Calculated properties

## dimerized Si(100)-(2×1) slab with one Si–NH2 and one Si–H bond per dimer (all Si–NH2 on the same side of the row), band of the antisymmetric N-H stretch of NH2 bonded to Si (2 modes per cell) at the reacting site before the step N-H* + Hf(NEtMe)4 → N-Hf(NEtMe)3* + HNEtMe, 1.2 nm² cell
rev-vdW-DF2 results
d_avg of the bonds involved in the stretching mode: 1.023 Å

## Al(CH3)2Br* → Al(CH3)Br* + CH3* on D0₂₃ ZrAl3(110) (Al-terminated)
r2SCAN+rVV10//rev-vdW-DF2 results
remark: this method puts whole depositions too far uphill
reaction energy at infinite separation of the adsorbed species: 0.03 eV

## pristine (-111) facet of m-ZrO2, F atom (bonded to C; one of 2 alike) of intact adsorbed CHF3, coverage 0.75 per nm²
r2SCAN ΔSCF on r2SCAN+rVV10 geometries results
remark: its lab check passed, but had no case like this
F 1s binding energy (referenced to the vacuum level of the adsorbate-free surface, calibrated to one measured line): 694.09 eV

## second intermediate in the aqueous cleavage of the Si-N bond of SiCl(OH)2-NHSiH3 (a cluster model of nitride with leftover Cl) by water (helped by NH3), 3 further explicit waters, etchant at 1 mol/L, associative path; at this point: adduct
ωB97M-V/SMD//B3LYP-D4 results
WBI of the Si–N bond to the leaving group: 0.47
IAO atomic charge at the Si centre: 1.76 e
IAO-derived partial atomic charge on the N being displaced: -0.95 e

## SiO2(101) (α-cristobalite, 4.9 single silanols/nm²), gain peak (mostly the antisymmetric C-H stretch of CH3 bonded to C) in the infrared difference spectrum (after less before, reacting groups only, field normal to the surface, 20 cm-1 line width) of the step O-H* + Hf(NEt2)4 → O-Hf(NEt2)3* + HNEt2, 1.6 nm² cell
r2SCAN+rVV10 results
remark: such values missed their lab check in r2SCAN+rVV10; the product may have lower forms
ν̃_harm: 3087 cm^-1

## unmodified platinum (111), ordered monolayer of the carboxylic acid C13H23F3O2 (R-COOH → RCOO* + ½ H2, R = 12,12,12-trifluorododecyl), 4.28 molecules per nm², 2 per cell
rev-vdW-DF2 results
remark: not checked against measurements
energy change per molecule on reaction of the gas with the uncoated surface (negative if energy is released): -1.21 eV
ΔE_rxn per unit area (vs uncoated surface + gas, negative if exothermic): -5.2 eV/nm²
work function of the bare surface: 5.99 eV

## BaTiO3 in the perovskite structure with 1 Ta and 1 N substituting for Ti and O, respectively, per 8 f.u., lowest arrangement found, stress-free, space group Cm, pseudocubic axes a ≤ b ≤ c
PBEsol results
remark: not checked against measurements; the cell is polar, so this may be a frozen ferroelectric's response; includes local shifts around the defects
ionic polarisation (point-charge model, formal valences): 21.8 μC cm⁻²

## anatase (TiO2), manganese at the titanium position (MnTi), charge +1, spin 2, about Cs symmetry, nucleus: O with 1 Mn at 1.88 Å and 2 Ti at 1.95 Å, 1.88 Å from the atom with the most spin
r2SCAN on HSE06 geometries results
remark: a lower, rearranged state exists; a state with opposed spins is lower; the ground state is unsure; in a test radical the isotropic part was over 25% off the all-electron value
¹⁷O hyperfine coupling (A_xx + A_yy + A_zz)/3: -0.90 MHz
¹⁷O dipolar hyperfine coupling T (A∥ = a_iso + 2T): 2.07 MHz